Formula & Symmetry & Case & Theory & Diagonal element of the isotropic on-site force-constant matrix of Al [eV/Å²] \\
\hline
zinc-blende GeSi & F-43m & Al on Ge's site, ordered model, charge -1 & DFT (PBEsol) & 11.0 \\